Simulation summary

Calculations on the vacancy-H pair (v_Se–H_i) in cubic ZnSe (charge -1, C2v symmetry, atom: the defect's H, with 2 Zn as neighbours) with r2SCAN meta-GGA (remark: the cell may be too small) yield a Zn-H-Zn angle of 160 degrees.